- the reaction Ru(C6H6)(chd)(g) + 12 NH3(g) → Ru(s) + 12 HCN(g) + 19 H2(g), chd: 1,3-cyclohexadiene: ωB97M(2) with measured sublimation enthalpies (remark: the same calculation in ωB97M-V missed its lab check) ΔH_rxn(298 K) 20.46 eV
- cubic RhAl [Pm3̄m], H hopping between interstitial positions, without tunneling correction: r2SCAN+rVV10 + harmonic transition-state theory on rescaled r2SCAN geometries and vibrations (remark: not checked against measurements) log₁₀[D(100 °C)/(m² s⁻¹)] -11.5, log₁₀[D(400 °C)/(m² s⁻¹)] -9.3, log₁₀[D(800 °C)/(m² s⁻¹)] -8.3, apparent activation energy of the diffusion coefficient at 400 °C 0.36 eV, log10 D_0 (D_0 in m²/s, T = 400 °C) -6.6
- a-InGaZnO (In:Ga:Zn = 1:4:1), O atom (neighbours Ga at 1.88 Å (which has 4 O), Ga at 2.00 Å (5 O), Ga at 2.14 Å (6 O); 2.95 Å from the defect) at an O vacancy (charge +1; the missing O was bonded to 1 In and 1 Ga; nearest metals Ga at 1.9 Å, In at 1.9 Å, Ga at 2.7 Å, Zn at 3.0 Å and Ga at 3.6 Å): r²SCAN (remark: not checked against measurements; a learned potential made the glass; this form is never the stable one in HSE06) ¹⁷O Fermi contact term -28.8 MHz, smallest-magnitude ¹⁷O A-tensor principal component -20.3 MHz, intermediate-magnitude principal component of the oxygen-17 hyperfine interaction -20.4 MHz, largest-magnitude principal value of the ¹⁷O hyperfine tensor -45.7 MHz
- β-Si₃N₄, pair made of Al substituting for Si and a N vacancy, charge +1, spin 1/2, on the N site with 3 Si at a mean 1.73 Å, about Cs symmetry, nucleus: N with 3 Si at 1.69 to 1.77 Å, 1.69 Å from the atom with the most spin: r2SCAN on HSE06 geometries (remark: this charge is never the stable one; in a test radical the isotropic part was over 25% off the all-electron value) a_iso(¹⁴N) 15.6 MHz, b(¹⁴N) in A∥ = a + 2b 2.44 MHz
- three-step thermal Rh ALD (Rh(C₂H₄)₂(acac) → NH₃ → H₂) on Rh(111), doses: 10 Pa for 2 s then 100 Pa for 10 s then 100 Pa for 10 s, with 5 s purges, acac: acetylacetonate: a mean-field microkinetic model on rev-vdW-DF2 (worse than guessing on published processes) (remark: this model missed its lab check; the model has no sink for the precursor's carbon, so any that stays limits growth; no sign that the precursor is stable; the precursor may go on decomposing, so the real window may end far lower; the film may be impure; the window has gaps) upper temperature limit of the ALD window (scanned from 50 to 400 °C) 400 °C
- nitrogen-on-oxygen substitutional defect in amorphous indium-gallium-zinc oxide (In:Ga:Zn molar ratio of 10:1:1), O site, d(In–O) = 2.01, 2.12, 2.14 Å in the defect-free cell: DD-PBE0 (remark: a learned potential made the glass; not checked against measurements, and a related check on crystals missed; a single hole may be bound too weakly; one site in one model) donor ionization energy (+/0) 0.82 eV, (0/-) CTL below the CBM 0.60 eV, (+/0) CTL above the VBM 1.95 eV, acceptor ionization energy (0/-) 2.16 eV
- Si₄O₅N₂ in non-crystalline form, reaction Si-O + HF → Si-F + H-O of one molecule with one Si-O bond, one representative site, d(Si–O) = 1.59 Å, ∠Si–O–Si = 128°, attacked Si bound to 4 O, leaving O to 2 Si: r2SCAN+rVV10 (remark: this method missed its lab check on reaction energies; a learned potential made the glass; the attacked bond doesn't fully break) G(products) − G(reactants) at 25 °C with each gas at 1 bar 1.14 eV, G(products) − G(reactants) at 400 °C with each gas at 1 bar 1.74 eV, G(products) − G(reactants) at 900 °C with each gas at 1 bar 2.50 eV
- Σ9 (221)[11̄0] symmetric tilt grain boundary in CsCl-type RuAl doped with interstitial oxygen, solute coverage 1.25 atoms/nm²: RPBE (remark: not checked against measurements) segregation energy relative to the equivalent site in bulk RuAl (negative if bound), most stable site -1.28 eV